triclinic La8Co3Pt (P1, no. 1) by r²SCAN -> states at the Fermi level 0.74 per eV per atom
orthorhombic ZrRhAs (Pnma, no. 62) by r²SCAN -> states at the Fermi level 0.073 per eV per atom